Calculations on ordered KCd₀.₅Zn₀.₅Sb (space group P-6m2) with PBEsol (remark: doubtful: the k-mesh, or the interpolation on it, may be too coarse) yield a shear modulus (Hill average) of 13.40 GPa, a Young's modulus (Hill average) of 34.05 GPa, an elastic constant C11 of 68.16 GPa, an elastic constant C12 of 39.56 GPa, a Poisson's ratio (Hill average) of 0.271 and a longitudinal speed of sound in a polycrystal of 3.156 km/s.